Simulation summary

| formula | space group | case | experiment | functional | remark | result |
|---|---|---|---|---|---|---|
| O5 Sb1 V1 | P4/nmm | - | - | PET-OMat-S+D3(BJ) (machine-learned potential) | - | V/N 13.6 Å^3/atom |
| As5 In6 N1 | P31m | +1% biaxial strain in the (10-10) plane | - | r2SCAN+D4 | - | V/N 25.9 Å^3/atom |
| Ca1 Mg1 Se2 | R3m | - | - | GAM | - | reciprocal of the direction-averaged inverse hole effective mass 1.299 m_e; GH 8.10 GPa; VRH Young's modulus 22.53 GPa; elastic constant C11 50.09 GPa; elastic constant C12 24.61 GPa |
| Mo2 Ta2 W3 | R-3m | - | - | EAM (force field) | without LO-TO splitting | highest Γ-point phonon frequency 231 1/cm |
| CaV2O6 (calcium metavanadate) | C2/m | - | static permittivity 10.2 (ceramic, microwave frequency) | DFT-r2SCAN | - | ε(0) 11.2 |
| Fe1 Hg1 N1 Ni2 | P4/mmm | - | - | LAK | - | computed band gap 0.00 eV |
| Cs2 F5 Zn1 | P4/mmm | +2% biaxial strain in the (001) plane | - | DFT-PBEsol | without LO-TO splitting | highest Γ-point phonon frequency 444 1/cm |
| Mg1 Rh1 Zr2 | P4mm | at 1.5 GPa | - | HISS | - | computed band gap 0.00 eV |